1. (311)-oriented Cu3Au-type Ir3Ti surface, 6.9-Å-thick slab: vdW-DF-C09 WF 4.39 eV
2. MgNi5P2 (space group Immm): PBEsol volume per atom 12.0 Å3/atom
3. ScIn3GaN5 (space group Imm2), (100) surface, 3.4 Å film: HSE06 (remark: doubtful: it includes the strain energy of another functional's geometry) E_surf 1.03 J/m2
4. Sc5Ni4Zn (space group P4/mmm), (110) surface, 4.5 Å film: HSE06 WF 3.31 eV